{"formula": "Mg6Zn5In", "sg": "No. 44", "xc": "r2SCAN", "remark": "doubtful: the cell and its end members may not have kept one structure", "energy of mixing from MgIn and MgZn in the P-6m2 structure [meV/atom]": -12.07}